{"formula": "Sn_Si defect 2.3 Å beneath the Mo/Si-terminated tetragonal MoSi2(110) surface", "xc": "r2SCAN+rVV10 on rescaled rev-vdW-DF2 geometries", "remark": "the same calculation in rev-vdW-DF2 missed its lab check on pure metals", "substitution energy (Sn taken from solid α-Sn, Si returned to solid Si) [eV]": 2.20, "segregation energy (from the like site 4.5 Å deep, negative if this site is favored) [eV]": 0.11}
{"formula": "F-doped amorphous In-Zn-O (one F_O, In:Zn = 1:2)", "case": "on a fourfold-coordinated O site with Zn (1.96, 2.03 Å) and In (2.06, 2.46 Å) neighbors in the defect-free host", "xc": "HISS", "remark": "a learned potential made the glass; not checked against measurements; one site in one model; one of its charges may have a lower form", "transition level below conduction band (+1/-1) [eV]": -0.66}
{"formula": "gas-phase reaction In(SiCl3)Cl2 → InCl2 + SiCl3", "xc": "a collision-limit estimate on PBE0-D3(BJ)", "remark": "not checked against measurements", "log10 of an upper bound on the high-pressure rate constant in s⁻¹ (300 °C)": -2.2, "log10 of an upper bound on the high-pressure rate constant in s⁻¹ (400 °C)": 1.0}
{"formula": "Sr-doped polar orthorhombic Hf0.5Zr0.5O2 (Pca2₁) with Sr on 3.12% of cation sites and charge-compensating vacancies on 1.56% of O sites", "case": "(111) film, εxx = εyy = -2%, single SQS cell (Zr16Hf15SrO63), lowest unconstrained switching pathway found, 32 f.u. switched", "xc": "GGA-PBEsol", "remark": "not checked against measurements", "switching barrier [meV per formula unit]": 26.9}
{"formula": "single Co adatom on bare rutile TiO2(110)", "xc": "r2SCAN+rVV10", "remark": "the adatom is metastable, as it's lower once it enters or rearranges the surface; may depend on the cell and k-mesh; depends on the slab's thickness", "distance to the nearest O atom (at its lowest site) [Å]": 1.87, "height above the clean surface's outermost atom (at its lowest site) [Å]": 0.79, "Bader charge (at its lowest site) [e]": 0.97, "magnitude of its Hirshfeld spin moment (at its lowest site) [μB]": 2.01}
{"formula": "Fe_2 on single-layer WS2", "case": "lowest-energy 3D or upright configuration", "xc": "r2SCAN+rVV10", "shortest Fe-Fe distance within the cluster [Å]": 2.18, "shortest distance to a surface S atom [Å]": 2.22, "net Bader charge on the cluster [e]": 0.53, "net Hirshfeld spin moment on the cluster [μB]": 6.1, "adhesion energy against the free cluster frozen in this shape (positive if bound) [eV]": 1.82}
{"formula": "aqueous conversion of [VCl2(OH)2(H2O)2]⁻ (octahedral, triplet) to [VCl2(OH)2]⁻ (tetrahedral, triplet)", "case": "H₂O(l) used to balance the equation", "xc": "r2SCAN-D4/SMD//B3LYP-D4 with no outer waters", "remark": "not checked against measurements", "standard Gibbs energy change at 25 °C [kJ/mol]": 12.6}
{"formula": "α-Al2O3", "case": "Ca atom occupying an Al lattice site, charge 0, spin 1/2, about C1 symmetry, nucleus: Al with 6 O at 1.84 to 2.00 Å, 1.87 Å from the atom with the most spin", "xc": "HSE", "remark": "the isotropic part lacks core polarization", "isotropic ²⁷Al hyperfine coupling a [MHz]": -11.5, "axial ²⁷Al hyperfine coupling b (A∥ = a + 2b) [MHz]": 0.95}
{"formula": "germanium (100) surface in the 2×1 reconstruction with one hydrogen atom at each end of every dimer", "case": "etch step (*Ge)GeCl3 → *GeCl + GeCl2(g) (GeCl2 leaving; once the site has reacted with 2 HCl), 1.28 nm² surface cell", "xc": "transition-state theory on rev-vdW-DF2//r2SCAN+rVV10", "remark": "r2SCAN+rVV10 missed its lab check on barriers; the products lie above the transition state", "log10 of the rate constant of crossing the barrier in s⁻¹ (25 °C)": 4.2, "log10 of the rate constant of crossing the barrier in s⁻¹ (250 °C)": 8.2, "log10 of the rate constant of crossing the barrier in s⁻¹ (600 °C)": 10.3}
{"formula": "monoclinic HfO2", "sg": "P21/c", "case": "N on O's site next to N on O's site, on the O site with 3 Hf neighbours at a mean 2.08 Å and the O site with 3 Hf neighbours at a mean 2.08 Å, net spin 1 μB at charge +1 and 0 μB at charge 0", "xc": "r²SCAN", "remark": "it has rearranged away from the named sites; one charge is never the lowest (negative U)", "mass-weighted displacement ΔQ between the charge states (+1/0) [amu^½ Å]": 4.68, "largest displacement of an atom between the charge states (+1/0) [Å]": 0.43}
{"formula": "Al occupying Ti sites at the (101) twin plane in C54 TiSi2", "case": "2.49 nm⁻² solute, setting a < b < c", "xc": "PBEsol + Landauer transport", "remark": "the same calculation in r2SCAN missed its lab check on pure metals' clean boundaries; may not be converged", "specific resistance added to the clean boundary's [fΩ m²]": 0.404, "specific resistance [fΩ m²]": 1.37, "mean electron reflection probability [%]": 46.9, "Landauer conductance per area [×10¹⁵ S/m²]": 0.3415}
{"formula": "amorphous In-Ga oxide (In:Ga = 2:1)", "case": "Ga atom (neighbours O at 1.82, 1.86 and 1.88 Å; H at 1.61 Å; nearest metal Ga at 3.14 Å; 1.61 Å from the defect) at an O vacancy holding one H (charge +1; as H on metal; the missing O was bonded to 2 In and 1 Ga; nearest metals Ga at 1.9 Å, In at 2.3 Å, In at 2.6 Å, In at 3.2 Å and In at 3.4 Å)", "xc": "r²SCAN", "remark": "such values missed their lab check; a learned potential made the glass", "quadrupole coupling C_Q of ⁷¹Ga [MHz]": -15.0, "field-gradient asymmetry η": 0.84}
{"formula": "Ru2Al3", "sg": "No. 139", "case": "free-standing (001) nanofilm (thickness 0.71 nm), 5 atomic planes, Al termination top and bottom, bulk-truncated d12(Al–Ru) = 1.26 Å, 300 K, I ∥ [110]", "xc": "r²SCAN", "remark": "not checked against measurements", "ballistic conductance per width (Fermi level shifted by -0.2 eV) [G₀/nm]": 5.49, "ballistic conductance per width (Fermi level shifted by -0.1 eV) [G₀/nm]": 4.88, "ballistic conductance per width (Fermi level shifted by +0.1 eV) [G₀/nm]": 4.05, "ballistic conductance per width (Fermi level shifted by +0.2 eV) [G₀/nm]": 3.83}
{"formula": "zinc-blende SiC", "case": "Al atom occupying a Si lattice site neighboring an Al atom occupying a Si lattice site, 3C polytype, charge -1, spin 1/2, about C2v symmetry, nucleus: Si with 4 C at 1.83 to 1.89 Å, 1.83 Å from the atom with the most spin, mean of 2 alike", "xc": "HSE", "remark": "the isotropic part lacks core polarization", "principal ²⁹Si hyperfine value (smallest in size) [MHz]": 22.2, "principal ²⁹Si hyperfine value (middle in size) [MHz]": 22.9, "principal ²⁹Si hyperfine value (largest in size) [MHz]": 23.0}
{"formula": "gaseous BMe2(NC4H8)", "case": "name: dimethyl(pyrrolidino)borane", "xc": "binary-encounter-Bethe (BEB) theory on Hartree-Fock orbitals with an ωB97M-V threshold", "remark": "not checked against measurements", "total electron-impact ionization cross section at 70 eV [Å²]": 19.5, "total electron-impact ionization cross section at 100 eV [Å²]": 19.1, "total electron-impact ionization cross section at 200 eV [Å²]": 15.2, "total electron-impact ionization cross section at 500 eV [Å²]": 8.88, "total electron-impact ionization cross section at 1000 eV [Å²]": 5.38}
{"formula": "chlorine-assisted abstraction CH3OH* + Cl* → CH3O* + HCl* on Rh(211) precovered with 5.6 Cl per nm²", "case": "surface cell area 1.07 nm²", "xc": "optB88-vdW//rev-vdW-DF2", "remark": "the same calculation in rev-vdW-DF2 missed its lab check on clean surfaces' barriers", "activation barrier from the separately adsorbed reactants [eV]": 0.99, "reverse activation barrier from the separately adsorbed products [eV]": 0.15}